C_i near the SiO2/4H-SiC(0001) and (000-1) interfaces (structure model 3), interface 2 of a-SiO2 with the carbon face, (000-1), of 4H-SiC, depth 0.6 Å in the SiO2, 1 C + 1 O bonds in the +2 charge state, 1 C + 1 H + 1 O + 1 Si bonds in the -2 charge state
functional: TASK
remark: one site in one model; includes a wider rearrangement of the stack; the same calculation in HSE06 missed its lab check
transition level above valence band of 4H-SiC (+2/0): 0.54 eV